formula & system & method & theoretical bandgap energy [eV] \\
\hline
B2 TiZn & (001) biaxial strain, ε = +0.8% & PBE & 0.00 \\